First-principles data

We ran r²SCAN on the N_O substitution in the TaN(001)/amorphous SiO2/TaN(001) sandwich containing 4.0 extra O per nm² (2-fold Si-coordinated site in a-SiO2, 9.5 Å from the electrode's outermost plane at interface 1, 8.0×10¹³ cm⁻²) (remark: one site in one model; a level is partly filled, so the charge isn't a whole one) and found that its change in the electrode's Bader electron count caused by the defect is -0.31 and its atoms-in-molecules (AIM) net charge on the nitrogen atom is -2.17 e.